Simulation summary

gas-phase reaction VOCl<sub>3</sub> + HCOOH → VO(HCOO)Cl<sub>2</sub> + HCl by ωB97X-D3(BJ) => V-Cl distance (reacting bond in the first reactant) 2.12 Å, V-Cl Mayer bond order (reacting bond in the first reactant) 1.12, Hirshfeld charge on the V in the first reactant 0.45 e, H-O distance (reacting bond in the second reactant) 0.97 Å, H-O Mayer bond order (reacting bond in the second reactant) 0.95
TS of the ligand exchange VCl<sub>4</sub>(g) + SiH<sub>2</sub>I<sub>2</sub>(g) → VCl<sub>3</sub>I(g) + SiH<sub>2</sub>ClI(g), doublet PES by ωB97X-D3(BJ) => V-Cl distance (breaking bond) 2.48 Å, V-Cl Mayer bond order (breaking bond) 0.55, Si-I distance (breaking bond) 2.69 Å, Si-I Mayer bond order (breaking bond) 0.65, V-I distance (forming bond) 2.57 Å, V-I Mayer bond order (forming bond) 0.94